Calculated properties

Task: estimate the HSE result for barite-type O4SSr.
Answer: computed Eg 8.1 eV

Task: estimate the r²SCAN result for Pd3Ag2Au4 (P31m).
Answer: total magnetic moment per atom 0.0 Bohr magnetons per atom

Q: What does r²SCAN give for triclinic AsBGe6Ni16Pt16Si24 (P1, No. 1)?
A: The modulus of rigidity (G) is 79 GPa and the modulus of elasticity is 205 GPa.

Q: What does r²SCAN+rVV10 give for orthorhombic S2Zr (Pnma, No. 62)?
A: The modulus of rigidity (G) is 26 GPa and the modulus of elasticity is 64 GPa.

Task: estimate the r²SCAN+U+rVV10 result for Cu2Sc2O5 (Pna21).
Answer: ΔEf -2.5 eV per atom

Task: estimate the HSE result for W2As4Te3Se (R3m).
Answer: computed Eg 0.9 eV

Q: What does r²SCAN+rVV10 give for rhombohedral SbScSe3 (R3m, No. 160)?
A: The atomic volume is 26 Å^3/atom.

Q: What does r²SCAN give for a neutral vacancy on the copper sublattice in tetragonal Ag2CuPSe4 (I-4, No. 82)?
A: The net magnetic moment of the vacancy supercell relative to the pristine supercell is 0.00 Bohr magnetons.

Task: estimate the RPBE result for a (211) slab of cubic Bi6Mg4NiRh6 (Im-3m, No. 229) (slab: large).
Answer: energy of hydrogen adsorption with the revised Perdew–Burke–Ernzerhof (RPBE) functional -0.43 eV, energy of sulfur adsorption with the revised Perdew–Burke–Ernzerhof (RPBE) functional -1.75 eV and ΔE_H* − ΔE_S* (RPBE) 1.31 eV

Task: estimate the r²SCAN result for orthorhombic O3PtSr (Pnma, No. 62).
Answer: atomic volume 13 Å^3/atom

Task: estimate the r²SCAN+rVV10 result for the (0001) surface of AlSe (P-62c).
Answer: surface energy γ 0.1 J/m2

Q: What does r²SCAN give for Bi6TiF22 (P-1)?
A: The atomic volume is 15 Å^3/atom.

Q: What does r²SCAN give for the (110) surface of Ag8PbMg16CdGa6S32 (P1) (remark: may be polar)?
A: The surface energy γ is 0.5 J/m2.

Task: estimate the r²SCAN+rVV10 result for Ta2NiTeSe4 (Cmcm).
Answer: E_exf per unit area 20.2 meV Å⁻²

Q: What does r²SCAN give for orthorhombic Al2B9Fe9 (Cmcm, No. 63)?
A: The γ (most stable face and termination) is 2.04 J/m2, the work function ϕ of the energetically favoured termination of the easiest-to-form crystal face is 4.04 eV and the exposed Al fraction on the most stable surface (top view) is 89 %.

Q: What does GGA-PBEsol give for monoclinic Mo12N21Sc4 (Cm, No. 8)?
A: The total magnetic moment per atom is 0.0 Bohr magnetons per atom.

Q: What does r²SCAN give for rhombohedral In4SSe7Zn2 (R3m, No. 160)?
A: The bulk modulus B0 is 65 GPa.

Q: What does r²SCAN give for trigonal Bi6IrO36Sc5Te6 (P321, No. 150)?
A: The total magnetic moment per atom is 0.0 Bohr magnetons per atom.

Q: What does r²SCAN give for a (10-12) slab of hexagonal AlCo2Nb (P63/mmc, No. 194)?
A: The surface energy γ is 2.5 J/m2.

Q: What does r²SCAN+rVV10 give for CsMnO4 (Pnma)?
A: The bulk modulus B0 is 21 GPa.

Task: estimate the r²SCAN+rVV10 result for monoclinic Al2KNaS2Te2 (C2/c, No. 15).
Answer: total magnetic moment per atom 0.0 Bohr magnetons per atom

Q: What does r²SCAN give for tetragonal As2Ga4O9 (P-4n2, No. 118)?
A: The atomic volume is 12 Å^3/atom.

Task: estimate the r²SCAN result for monoclinic Ag5Ga6O12 (P21/m, No. 11).
Answer: total magnetic moment per atom 0.0 Bohr magnetons per atom

Task: estimate the r²SCAN result for cubic GaGePt (F-43m, No. 216).
Answer: modulus of rigidity (G) 22 GPa and modulus of elasticity 61 GPa

Task: estimate the r²SCAN result for hexagonal HfIr3 (P63/mmc, No. 194).
Answer: mass density 20.47 g/cc, energy above the convex hull of competing phases 41 meV per atom, cohesive energy (E_coh) 7.75 eV per atom and density of states at the Fermi energy 0.67 per eV per atom

Q: What does HSE give for monoclinic B4O8Th (C2/m, No. 12)?
A: The computed Eg (direct) is 5.94 eV, the mass density is 5.65 g/cc and the energy above the convex hull of competing phases is 26 meV per atom.

Task: estimate the r²SCAN+rVV10 result for Hg2CdSe2S (Cmc21).
Answer: mass density 7.05 g/cc, energy above the convex hull of competing phases 39 meV per atom and cohesive energy (E_coh) 2.27 eV per atom

Q: What does r²SCAN+rVV10 give for monoclinic AlBr6Ir (C2, No. 5)?
A: The ΔEf is -0.8 eV per atom.

Q: What does RPBE give for a (102) slab of tetragonal AsLaOPd (P4/nmm, No. 129)?
A: The CO adsorption energy using the revised PBE functional of Hammer, Hansen and Nørskov is -0.14 eV.

Q: What does r²SCAN give for tetragonal CsLaPd4Si4 (P4/mmm, No. 123)?
A: The computed Eg is 0.0 eV.

Task: estimate the r²SCAN result for rhombohedral LiLuO2 (R-3m, No. 166).
Answer: modulus of rigidity (G) 49 GPa and modulus of elasticity 126 GPa

Q: What does r²SCAN+rVV10 give for monoclinic O5V2 (C2/m, No. 12)?
A: The modulus of rigidity (G) is 30 GPa and the modulus of elasticity is 77 GPa.